DFT results

According to r2SCAN meta-GGA, an interfacial O vacancy in the SiO2/Si(001) model 3 (5.7 Å into the amorphous SiO2 from interface 1, total charge 0, reaction: Si-Si + NH3 → Si-NH2 + H-Si) (remark: one path at one site in one model; an end point may not be fully relaxed; may include a change elsewhere in the stack; not checked against measurements) has an energy of the final state relative to the neutral site alone and NH3 in the gas of -1.52 eV.

At the HSE06 on r²SCAN+rVV10 geometries level, lanthanum-doped zinc blende Zn0.67Mg0.33O, 4.17% of cation sites, with vacancy compensation on 2.08% of cation sites (zero external stress, random alloy modelled by one Zn29Mg16La2O48 SQS) (remark: not checked against measurements) shows an energy relative to the wurtzite phase of 44.7 meV per formula unit.

At the r²SCAN+rVV10 level, SiH2Cl2/Nb(110), clean surface (coverage 0.81 × 10¹⁴ cm⁻², molecular state) (remark: at best metastable, as a reacted form is lower in r2SCAN+rVV10) shows a shortest bond from adsorbate Si to surface Nb of 2.52 Å, a shortest bond from adsorbate Cl to surface Nb of 2.76 Å, a shortest bond from adsorbate H to surface Nb of 1.93 Å, a largest change in Si-H bond length on adsorption of 0.178 Å and a largest change in Si-Cl bond length on adsorption of 0.153 Å.

According to rev-vdW-DF2//r²SCAN+rVV10, the reaction Sc* + DME(g) → Sc(DME)* (DME = 1,2-dimethoxyethane) at a top Sc atom (originally bonded to 5 F) on ScF3(100) at its fivefold site (1.62 nm² cell) (remark: not checked against measurements; includes a rearrangement of the surface) has a reaction energy of the ligand's uptake of -1.80 eV.

According to r²SCAN ΔSCF, an O atom (neighbours In at 2.08 Å (which has 4 O), In at 2.22 Å (6 O), In at 2.25 Å (6 O), In at 2.31 Å (5 O)) in amorphous In-Zn oxide (In:Zn = 2:1) (defect-free, quenched sample 8) (remark: not checked against measurements; a learned potential made the glass) has a core-level O 1s binding-energy shift (relative to its element's mean in the defect-free film) of 0.15 eV.

At the r2SCAN meta-GGA level, boron trapped by the niobium vacancy in hexagonal niobium disilicide (NbSi2) [P6_222] (B in 4-fold Si coordination) shows a shortest B-Si distance of 1.99 Å, a distance of B from the nearest ideal Si site (an occupied one) of 1.67 Å and a distance of B from the nearest vacated Nb site of 2.7 Å.

At the HSE06+D3(BJ) level, the hydrogen interstitial (H_i) in the vicinity of the monolayer WS2/a-HfO2 interface (site in a-HfO2 at 5.6 Å from interface no. 2, bound to 1 O in the +1 state and to 3 Hf in the -1 state) (remark: one site in one model; shallow levels aren't counted; its depth differs with its charge) shows a stable charge across the gap of monolayer WS2 of 1 e.

According to r2SCAN meta-GGA, an O atom (bonded to 3 Ga; 3.63 Å from the defect) at interstitial H (charge -1; as a hydroxyl; nearest metals Ga at 2.4 Å, Ga at 2.5 Å, Ga at 2.6 Å, Ga at 2.6 Å and Ga at 2.9 Å) in amorphous Ga2O3 (remark: not checked against measurements; a learned potential made the glass; metals trap two of the electrons; includes a lasting rearrangement of the glass; without the cell's charged background, about 0.2 eV higher per unit of positive charge; with the core hole its sign may differ) has an initial-state O 1s binding-energy shift (relative to its element's mean in the defect-free film) of -0.34 eV and an initial-state O 1s binding-energy shift (relative to the same atom without the defect) of -0.14 eV.

According to DD-PBE0 on HSE06 geometries, Hf replacing Al complexed with Y replacing Al in corundum (aluminum oxide) (charge 0, spin 1/2, about C3 symmetry, nucleus: Y with 6 O at 2.09 to 2.28 Å, part of the defect, 2.82 Å from the atom with the most spin) (remark: hardly checked against measurements for such a metal; the orbital term is left out, and may be large; the isotropic part lacks core polarization) has an isotropic ⁸⁹Y hyperfine coupling a of -13.3 MHz and an axial ⁸⁹Y hyperfine coupling b (A∥ = a + 2b) of -1.05 MHz.

According to r2SCAN meta-GGA, W replacing Ga, plus added H, near the interface of an amorphous HfO2 layer on amorphous InGaZnO4 (in the amorphous InGaZnO4, 6.1 Å away from interface 1) (remark: one site in one model; includes a wider rearrangement of the stack; an unsure charge correction; not checked against measurements) has a binding energy (positive if bound) relative to a free H atom (charge +3 before and after) of 1.95 eV, a binding energy (positive if bound) relative to a free H atom (Fermi level at the VBM of amorphous InGaZnO4) of 4.70 eV, a binding energy (positive if bound) relative to a free H atom (Fermi level at mid-gap of amorphous InGaZnO4) of 3.95 eV and a binding energy (positive if bound) relative to a free H atom (Fermi level at the CBM of amorphous InGaZnO4) of 3.19 eV.

According to r²SCAN+rVV10, a W atom (bonded to 6 F, and to O of the surface) of intact adsorbed WF6 on bare m-HfO2(001) surface (adsorbed at a surface density of 0.95 × 10¹⁴ per cm²) (remark: the surface is metastable, as it has a lower form; at best metastable, as a reacted form is lower; a bond of the surface opens) has a shortest bond length W-F of 1.82 Å, a longest bond length W-F of 2.15 Å, a bond length W-O (to the surface) of 1.72 Å and a height above the adsorbate-free surface's top heavy atom of 1.4 Å.

According to r²SCAN+rVV10, the reaction AlCl3(g) → AlCl2* + Cl* (dissociative adsorption; AlCl2 goes to the C atom and Cl to the Si atom) at two bonded surface atoms (bare Si and bare C) on otherwise H-passivated 4H-SiC (11-20) surface (periodic cell with a 1.07 nm² cross section) (remark: not checked against measurements) has a reaction energy (from the separated reactants to the product) of -2.96 eV.